Computed values

m-hafnium(IV) oxide, complex of nitrogen in an interstitial position and a fluorine dopant on an oxygen site, charge 0, at a 3-fold site of O, C1 symmetry by HSE06 at r2SCAN's lattice -> bond length r(N–O) in the defect centre 1.477 Å, interatomic distance d_F–Hf from the defect F, averaged over 3 adjacent Hf atoms 2.202 Å